First-principles data

* Hg₄Te₃Se (P4̄3m, #215): r²SCAN+rVV10 volumetric mass density 7.88 g cm⁻³, energy above the lowest-energy combination of other phases 15 meV atom⁻¹, crystal binding energy relative to isolated atoms 1.82 eV per atom, Fermi-level density of states 0.01 per eV per atom
* K2LiNbO4 (C2/m): DFT (r2SCAN) volumetric mass density 2.98 g cm⁻³, energy above the lowest-energy combination of other phases 7 meV atom⁻¹, crystal binding energy relative to isolated atoms 5.10 eV per atom
* KLi₂Cu₃As₂ (R3̄m, #166): r²SCAN+rVV10 volumetric mass density 4.63 g cm⁻³, energy above the lowest-energy combination of other phases 172 meV atom⁻¹, crystal binding energy relative to isolated atoms 3.11 eV per atom, Fermi-level density of states 0.20 per eV per atom
* hexagonal sodium bismuthide (P6₃/mmc, #194): DFT (r2SCAN) volumetric mass density 3.76 g cm⁻³, energy above the lowest-energy combination of other phases -130 meV atom⁻¹, crystal binding energy relative to isolated atoms 1.89 eV per atom; vs experimental value: density = 3.7 g/cm³ (hexagonal, calculated density)
* calcium pyroniobate (Cc, #9): DFT (r2SCAN) volumetric mass density 4.39 g cm⁻³, crystal binding energy relative to isolated atoms 6.52 eV per atom; vs experimental value: Ca2Nb2O7 (P21): density = 4.39 g/cm³
* PmTmMg₂ (Fm3̄m, #225): DFT (r2SCAN) volumetric mass density 5.45 g cm⁻³, energy above the lowest-energy combination of other phases 4 meV atom⁻¹, Fermi-level density of states 1.11 per eV per atom
* Sr₂CoScPO₃ (P4/nmm, #129): DFT (r2SCAN) volumetric mass density 4.83 g cm⁻³, energy above the lowest-energy combination of other phases -1 meV atom⁻¹, crystal binding energy relative to isolated atoms 5.64 eV per atom, Fermi-level density of states 0.11 per eV per atom
* Nb₆V₇ (R3̄m, #166): DFT-PBE volumetric mass density 7.36 g cm⁻³, energy above the lowest-energy combination of other phases 28 meV atom⁻¹, crystal binding energy relative to isolated atoms 6.14 eV per atom, Fermi-level density of states 1.27 per eV per atom
* cesium hexafluorotantalate(V) (R3̄, #148): DFT (r2SCAN) volumetric mass density 4.89 g cm⁻³, energy above the lowest-energy combination of other phases -64 meV atom⁻¹, crystal binding energy relative to isolated atoms 5.28 eV per atom
* RbAgTa2O6 (Fm-3m): DFT (LDA) volumetric mass density 8.74 g cm⁻³
* BaNi₂Si (Pmmn, #59): DFT (r2SCAN) volumetric mass density 5.95 g cm⁻³, energy above the lowest-energy combination of other phases -43 meV atom⁻¹, crystal binding energy relative to isolated atoms 4.47 eV per atom, Fermi-level density of states 0.41 per eV per atom
* LiGe (I4₁/amd, #141): DFT (r2SCAN) volumetric mass density 4.17 g cm⁻³, energy above the lowest-energy combination of other phases 114 meV atom⁻¹, crystal binding energy relative to isolated atoms 2.92 eV per atom, Fermi-level density of states 0.26 per eV per atom; vs experimental value: LiGe (I41/a): density = 3.75 g/cm³
* CaAu (Cmcm, #63): r²SCAN+rVV10 volumetric mass density 7.95 g cm⁻³, energy above the lowest-energy combination of other phases -41 meV atom⁻¹, crystal binding energy relative to isolated atoms 3.82 eV per atom, Fermi-level density of states 0.63 per eV per atom
* Hg3(BO3)2 (R-3c): DFT (r2SCAN) volumetric mass density 7.77 g cm⁻³, energy above the lowest-energy combination of other phases -21 meV atom⁻¹, crystal binding energy relative to isolated atoms 4.22 eV per atom
* Mg5Ga3 (I4/mcm): DFT (r2SCAN) volumetric mass density 3.42 g cm⁻³, energy above the lowest-energy combination of other phases 29 meV atom⁻¹, crystal binding energy relative to isolated atoms 2.26 eV per atom, Fermi-level density of states 0.33 per eV per atom
* SnNb₂Se₄ (R3̄m, #166): r²SCAN+rVV10 volumetric mass density 6.47 g cm⁻³, energy above the lowest-energy combination of other phases 19 meV atom⁻¹, crystal binding energy relative to isolated atoms 4.85 eV per atom, Fermi-level density of states 0.61 per eV per atom